Calculations on N_O near the a-Al<sub>2</sub>O<sub>3</sub>/a-InGa<sub>3</sub>Zn<sub>2</sub>O<sub>8</sub> interface (z = 0.7 Å into a-Al<sub>2</sub>O<sub>3</sub> (z = 0 at interface 1), bonding neighbors: 3 Al) with HSE06 (remark: one site in one model; this method missed its lab check) yield a 14N isotropic hyperfine interaction at the main spin-bearing atom, charge state +4 of 46.4 MHz.

With HSE06, we obtain for an O vacancy with added NH near the interface of amorphous SiO2 on amorphous InGaZnO4 (0.3 Å into the amorphous SiO2 from interface 1) (remark: one site in one model; the passivant doesn't stay bonded at the defect; this method missed its lab check) a 14N isotropic hyperfine interaction at the main spin-bearing atom, charge state +3 of 22.0 MHz.

With HSE06, we obtain for an O vacancy with 2 N in place of 2 O beside it near the interface of amorphous HfO2 on amorphous SiO2 (0.3 Å into the amorphous HfO2 from interface 1) (remark: one site in one model; involves a charge at which two N have bonded as N2 or its anion; this method missed its lab check) a 14N isotropic hyperfine interaction at the main spin-bearing atom, charge state +3 of 18.0 MHz.

With HSE06, we obtain for a gallium vacancy near the interface of Al<sub>2</sub>SiO<sub>5</sub> with the (0001) surface of GaN (depth 1.5 Å in GaN, interface 2 = N-polar (000-1) GaN meeting Al<sub>2</sub>SiO<sub>5</sub>, 4 N nearest neighbours) (remark: one site in one model; this method missed its lab check) a 14N isotropic hyperfine interaction at the main spin-bearing atom, charge state -1 of 17.2 MHz.

With HSE06, we obtain for an N dangling bond (backed by three Ga) with added F near the interface of Si3N4 on the polar faces of GaN (1.0 Å into the GaN from interface 2, the N face, (000-1), of GaN against Si3N4) (remark: one site in one model; the passivant doesn't stay bonded at the defect; the defect moves or rebonds away from this site; its depth differs with its charge; this method missed its lab check) a 14N isotropic hyperfine interaction at the main spin-bearing atom, charge state -1 of 27.3 MHz.